crystal & space group & method & formation energy from the elements [eV atom⁻¹] & lab value \\
\hline
rhombohedral BiI3 & - & r2SCAN+D4 & -0.53 & formation enthalpy -151 kJ/mol (298 K) \\
KSiO2(OH) & P21 & r2SCAN+rVV10 & -2.37 & - \\
MgRu2P2 & I4/mmm & PBE & -0.67 & - \\
CoBrCl & Pmm2 & PBE & -0.49 & - \\
ZnSnP2 & Pmc21 & HSE06 & -0.25 & ZnSnP2 (I-42d): formation enthalpy -86.6 kJ/mol \\
TiSb2 & I4/mcm & r2SCAN+rVV10 & -0.45 & - \\
Tl2PbSnF6 & R3 & r2SCAN+rVV10 & -2.24 & - \\
2H-NbS2 & - & optB86b-vdW & -1.13 & NbS2 (phase not stated): formation enthalpy -356 kJ/mol, or -1.23 eV/atom (298.15 K) \\
Ta2WC & P63/mmc & PBE & -0.21 & - \\
As2O3 & Fdd2 & r2SCAN+D4 & -1.24 & As2O3 (phase not stated): formation enthalpy -157 kcal/mol, or -1.362 eV/atom (298 K) \\
CuAu-type MgIn & - & PBE & -0.10 & - \\
CsH2PO4 & Fdd2 & r2SCAN & -1.96 & CsH2PO4 (P21/m): formation enthalpy -374 kcal/mol, or -2.027 eV/atom (298 K) \\